DFT results

We ran r²SCAN on the N_i–P_Cu defect pair in copper [Fm3̄m, #225] (108-atom host supercell, defects separated by 1.67 Å, no host atom adjacent to both, 4 copper atoms next to the nitrogen) and found that its relaxation volume change ΔV_rel on pairing is -0.3 Å3, its maximum host-atom displacement is 0.13 Å, its partial charge on nitrogen from Bader analysis is -1.55 e, its shortest N-Cu interatomic distance is 1.99 Å, its partial charge on phosphorus from Bader analysis is 0.43 e and its shortest P-Cu interatomic distance is 2.25 Å.